DFT results

Crystal	Space group	Functional	Result
SrCd	Pm-3m, no. 221	r²SCAN	nearest neighbours (Sr–Cd) 3.50 Å
MnAuZn	P-62m, no. 189	r²SCAN	nearest neighbours (Au–Zn) 2.62 Å; nearest neighbours (Mn–Au) 2.77 Å
FeZrTe2	Pmna, no. 53	r2SCAN+rVV10	nearest neighbours (Fe–Te) 2.58 Å; nearest neighbours (Fe–Zr) 2.75 Å
AcIBr2	Cmcm, no. 63	r2SCAN+rVV10	nearest neighbours (Ac–Br) 3.17 Å; nearest neighbours (Ac–I) 3.42 Å